Simulation summary

crystal  space group  system  method  result
CuAl2PTe2  I-4m2  -  revTPSS  computed direct band gap 0.767 eV
Mo$_{2}$W$_{2}$S$_{7}$Te  P3m1  uniaxially strained by +1.6% along [11$\bar{2}$0]  r2SCAN+D3(BJ)  computed electronic band gap 0.26 eV